DFT results

formula & space group & case & method & remark & result \\
\hline
gaseous Mo(allyl)(CO) & - & name: (allyl)(carbonyl)molybdenum & ωB97X-D3(BJ) & a ground state's spin is unsure & zero-point energy 2.132 eV \\
interstitial H in amorphous In-Zn oxide (In:Zn = 1:1) & - & 162-atom sample no. 1 & DD-PBE0 & a learned potential made the glass; the activation energy is too high, to judge by measurements & long-range migration barrier from the deepest site (charge +1) 1.20 eV \\
Mo & Im-3m & Ru impurity on the (110) surface, unreconstructed, with the step along [1-11], on the vicinal (5 4 -1) surface with terraces 11.5 Å wide, one Ru per 8.1 Å of step & RPBE on rescaled PBEsol geometries & not checked against measurements & binding energy to the step (from its best terrace site to its best step site, positive if it gathers at steps) 0.20 eV; change in the step energy per length (on moving the Ru from the terrace to the step) -24 meV/Å; log10 of the ratio of its best step site's occupancy to its best terrace site's (dilute Boltzmann estimate at 25 °C) 3.3; log10 of the ratio of its best step site's occupancy to its best terrace site's (dilute Boltzmann estimate at 200 °C) 2.1; log10 of the ratio of its best step site's occupancy to its best terrace site's (dilute Boltzmann estimate at 400 °C) 1.5 \\
tetragonal ZrO₂:Sr,Ta (P42/nmc, 3.12% Sr and 6.25% Ta relative to all cations) & - & stress-free, one quasi-random Zr29Ta2SrO64 cell & r2SCAN+rVV10 & this method missed its lab check & mean static permittivity (at fixed strain) 48.4; lowest principal static permittivity (at fixed strain) 20.7; middle principal static permittivity (at fixed strain) 55.1; highest principal static permittivity (at fixed strain) 69.5 \\
the aqueous half-reaction [Fe(H3SiO4)(H2O)5]²⁺ + e⁻ ⇌ [Fe(H3SiO4)(H2O)5]⁺ & - & ligand, in any protonation state: silicate & ωB97M-V/SMD//B3LYP-D4 with 12 explicit outer waters & the method's mean absolute error on like measurements is 0.19 V & standard reduction potential vs SHE 0.72 V \\
native oxide of tungsten, modeled as amorphous WO₃ with 4.1 OH per nm² & - & reaction C2H5O* → C2H4 + O* + H* at a full inhibitor layer of ethanol (bound by EtOH + OH* → C2H5O* + H2O; 3.4 per nm²), 1.46 nm² cell & transition-state theory on rev-vdW-DF2//r2SCAN+rVV10 & r2SCAN+rVV10 missed its lab check on layers' densities and losses; a lower path may exist; may be too low, as electrons probably enter the slab's coarsely sampled conduction band; one patch of a glass that a learned potential made; the loss may only thin the layer; with estimated vibrations & log10 of the net rate per site in s⁻¹, ignoring competing reactions (150 °C) -4.8; log10 of the net rate per site in s⁻¹, ignoring competing reactions (250 °C) -1.4; log10 of the net rate per site in s⁻¹, ignoring competing reactions (350 °C) 1.0; log10 of the net rate per site in s⁻¹, ignoring competing reactions (450 °C) 2.7 \\
tetragonal BaTiO₃ & P4mm & Co_Ti defect & DFT-r2SCAN & the perfect host is probably unstable at 0 K & unpaired electrons (charge +3) 4; unpaired electrons (charge +2) 3; unpaired electrons (charge -1) 4; unpaired electrons (charge -2) 3; unpaired electrons (charge -3) 2; local moment on the Co atom (charge +3, in its PAW sphere) 2.42 μB \\
monoclinic Ga₂O₃ & - & Ag_Ga defect, in its lowest form at each charge & DD-r2SCAN & not checked against measurements & relaxation volume (charge +1, Fermi level at the valence band top) 4.5 Å³; relaxation volume (charge +1, Fermi level at the conduction band bottom) 11.7 Å³ \\